Calculated properties

| Formula | Space group | System | observed | Functional | Remark | Work function [eV] |
|---|---|---|---|---|---|---|
| ε-FeSi-type nickel monosilicide(001) slab | - | 6.7 Å thick film | NiSi (Pnma): work function = 4.82 eV | r2SCAN | - | 4.68 |
| hcp nickel(0001) slab | P6_3/mmc | 4.0 Å thick film | Ni (Fm-3m): work function = 5.1 eV | LDA | - | 5.47 |
| FeMnSSe | R3m | (11-20) surface, 7.0 Å film | - | r2SCAN | doubtful | 4.78 |
| zinc-blende boron phosphide(110) slab | F-43m | 4.8 Å thick film | - | PBE | - | 5.84 |
| cesium hexachlorotungstate(IV) | - | (110) surface slab, t ≈ 7 Å, outermost Cl atoms replaced with F | - | r2SCAN | - | 3.39 |
| Fe3Ni2 | R-3m | (0001) surface, 12.3 Å film | - | PBEsol | - | 3.88 |
| Al2 Cu1(11-20) slab | P-3m1 | 7.1 Å thick film | - | LDA | - | 4.40 |
| FeSeS | Pmn21 | (100) surface, 3.5 Å film | - | PBE | doubtful | 5.12 |
| Pt2Mo-type VNi2(001) slab | Immm | 3.8 Å thick film | - | r²SCAN+rVV10 | - | 5.04 |
| tantalum diphosphide(100) slab | C2/m | 15.4 Å thick film | - | LDA | - | 3.79 |
| CoCu2 | I4/mmm | (100) surface, 3.7 Å film | - | PBE | - | 4.11 |
| Ag2 Ni1 Sn1(100) slab | P4/nmm | 6.3 Å thick film | - | r2SCAN | - | 4.47 |
| Nb1 Pt2(110) slab | Immm | 9.1 Å thick film | - | PBE | - | 4.91 |
| C1 N1 Zr2(110) slab | P4/mmm | 9.3 Å thick film | - | PBE | - | 2.98 |
| Mo3 Nb2(100) slab | C2/m | 13.0 Å thick film | - | r2SCAN | - | 4.00 |
| zirconium monogermanide(10-10) slab | P6_3/mmc | 6.6 Å thick film | - | PBE | - | 4.24 |